MACE-MPA-0 (machine-learned potential) predicts that ordered Ta0.25Nb0.75S2 (space group R-3m) (remark: doubtful: it includes the strain energy of another functional's geometry) has a formation energy from the elements of -0.99 eV/atom.
GGA-PBEsol gives an O_i× center in TiNiAl2 (space group P3m1) (pure-element reservoirs, 36-atom supercell) an E_form of -3.16 eV.
HSE predicts that Sn substituting for Ge (site 2 of 3) in SiGe (space group C2) (1 in 15) (remark: doubtful: it includes the strain energy of another functional's geometry) has a ΔE_sub of 0.35 eV.
r²SCAN gives a V_Nb× center in SrNb6Sn6 (space group P6/mmm) (periodic cell with 26 atoms) an average outward breathing displacement of the defect's nearest neighbours of -0.020 angstrom and a largest host-atom relaxation distance of 0.118 angstrom.
r²SCAN predicts that ZnAlSbTe (space group R3m) has a CBM effective mass of 0.14 m₀.
PET-MAD-S 1.6 (machine-learned potential) gives Hf2Pt3Pd (space group P4mm) (remark: without LO-TO splitting) a highest Γ-point phonon frequency of 174 cm⁻¹.
r²SCAN predicts that an Au_Co center in CsCl-type CoSi (space group Pm-3m) (1/16 substitution) has a unit-cell edge length a of 2.794 angstrom, a mean distance between the dopant and its 8 nearest neighbours of 2.529 angstrom and a relative change in volume per atom of 3.302 %.
r2SCAN+D3(BJ)-ATM gives SnPtO4 (space group Cmmm) a cell volume per atom of 11.4 Å^3/atom.
r²SCAN gives Sr substituting for Ba (site 2 of 2) in Ba3Cu4P4 (space group P-3m1) (1 in 9) a unit-cell edge length a of 4.081 angstrom, a c of 16.55 angstrom, a mean distance between the dopant and its 12 nearest neighbours of 3.322 angstrom and a relative change in volume per atom of -0.974 %.
rev-vdW-DF2 gives a (101) surface slab of TaCu5 (film thickness ca. 10 Å, Miller indices {301} referred to the underlying tetragonal lattice) an electronic DOS in a window of about ±0.2 eV centered on the Fermi energy of 0.453 states/eV per atom.
optB86b-vdW gives a Sn_Zn center in Y4Au3Zn (space group P4/mmm) (1/4 substitution) (remark: doubtful: it includes the strain energy of another functional's geometry) a ΔE_sub of -0.61 eV.
r²SCAN gives PtAgBi6 (space group R-3) a unit-cell edge length a of 6.945 angstrom and a c of 16.84 angstrom.
r²SCAN gives Ta2NbMoSe8 (space group Imm2) an electronic DOS in a window of about ±0.4 eV centered on the Fermi energy of 0.570 states/eV per atom.
r2SCAN+rVV10 predicts that a nanosheet of ordered Sn0.625Ge0.375O (space group Pmm2) (thickness 1 layer) (remark: doubtful) has an electron affinity of 3.43 eV.
GGA-PBEsol predicts that BaSeAsPO8 (space group Cm) (remark: doubtful: the cell and its end members may not have kept one structure) has a BaSeP2O8–BaSeAs2O8 mixing energy (C2/m endmembers as reference) of 2.634 meV atom⁻¹.
PET-OMat-S (machine-learned potential) predicts that Pd2Cu3Ag2 (space group Cm) has a formation energy from the elements of -0.04 eV/atom.
HSE03 gives a V_Sn× center in Rb2ThSnS4 (space group P2/m) (periodic cell with 32 atoms) a computed HOMO-LUMO gap of 1.152 eV.
GGA-PBEsol gives a (0001) surface slab of Rh2Pd3 (t_film ≈ 11 Å, surface ∥ parent {111}_cubic, outermost Rh → Cu) an average nearest-neighbour interatomic distance of 2.606 angstrom, a thickness between the outermost atoms of 8.665 angstrom and a minimum distance d_min from a substitution site to any atom in the rest of the slab of 2.579 angstrom.
r²SCAN gives a (100)-oriented CaHf2Ir2 surface (space group I4/mmm) (slab thickness = 8.8 Å) a work function of 3.45 eV.
HSE gives Hf2Zr4Si3 (space group Amm2) a polycrystalline P-wave velocity of 5.830 km s⁻¹, an aggregate shear-wave velocity VS of 3.433 km s⁻¹ and a θD^el of 421.6 K.
SOGGA gives Co15ReFe16 (space group Fm-3m) an electronic DOS in a window of about ±0.4 eV centered on the Fermi energy of 0.917 states/eV per atom, a spin polarization around the Fermi energy of -54.91 % and a highest spin moment of any atom of 2.811 μB.
r²SCAN predicts that a Zr_Hf center (site 1 of 2) in Hf4MoC5 (space group R-3m) (1/16 substitution) (remark: doubtful: the cells may differ in a second way, such as a distortion that only some of them made, so their differences needn't come from the stated change) has a unit-cell edge length a of 3.247 angstrom, a c of 39.60 angstrom, a mean distance between the dopant and its 6 nearest neighbours of 2.337 angstrom and a relative change in volume per atom of 0.502 %.
GGA-PBEsol predicts that L12 Fe3Ni has a K0 of 161 GPa.
r2SCAN+SOC gives L12 Pt3In an electronic DOS in a window of about ±0.2 eV centered on the Fermi energy of 0.694 states/eV per atom and a mean carrier speed at the Fermi energy of 3.594 10⁵ m/s.
r2SCAN+D3(BJ) gives CaWO4 (space group I41/a) a computed widest band gap in the vicinity of the Fermi level of 4.594 eV and a computed HOMO-LUMO gap of 4.594 eV.
vdW-DF predicts that Bi substituting for Se in 1T-SnSe2 (space group P-3m1) (1 in 18) (remark: doubtful: it includes the strain energy of another functional's geometry) has a ΔE_sub of 1.43 eV.
r²SCAN gives the (001) surface of Fe3Co2Ni7 (space group C2) (12.1 Å film) a work function of 5.09 eV.
rSCAN predicts that a neutral C interstitial in Ba3Rh2BiO9 (space group P-3m1) (30-atom cell) has a total spin moment per cell of 2 μB and a highest spin moment of any atom of 0.670 μB.
PET-OMat-S (machine-learned potential) gives Ag12Sn3Sb (space group Fmm2) a Voigt–Reuss–Hill shear modulus of 17.37 GPa, an E_VRH of 48.32 GPa, a maximum phonon frequency at Γ (simulation cell) of 136.6 cm⁻¹, an Ag3Sn–Ag3Sb mixing energy (Pmmn endmembers as reference) of -2.173 meV atom⁻¹, a polycrystalline Poisson's ratio ν (Hill average) of 0.391 and a polycrystalline P-wave velocity of 3.208 km s⁻¹.
HSE predicts that a neutral P vacancy in LiEuPSe4 (space group Ama2) (28-atom cell, from the pure elements) (remark: doubtful: it includes the strain energy of another functional's geometry) has an E_form of 2.30 eV.
DFT-LDA predicts that a Mg_Ga center (next to 3 As and 1 P) in Ga2AlPAs2 (space group C2) (1/12 substitution) (remark: doubtful: it includes the strain energy of another functional's geometry) has a ΔE_sub of 0.61 eV.
mBEEF predicts that As substituting for Se (site 1 of 3) in Mg2Cd3Se5 (space group I-4m2) (1 in 25) (remark: doubtful: it includes the strain energy of another functional's geometry) has a ΔE_sub of 2.38 eV.